Calculated properties

compound; symmetry; system; functional; remark; net moment [μB/atom]
CeNiBi; F4̄3m, no. 216; -; DFT-LDA; -; 0.28
VCrMnSi; F4̄3m, no. 216; (110) face, 8.0 Å thick layer; DFT (PBEsol); doubtful; 0.53
MnRhTe; F4̄3m, no. 216; (110) face, 10.7 Å thick layer; HSEsol; -; 1.38
Mn₃Ga₂Al; Cmmm, no. 65; (100) face, 3.8 Å thick layer; HSE06 hybrid DFT; -; 1.99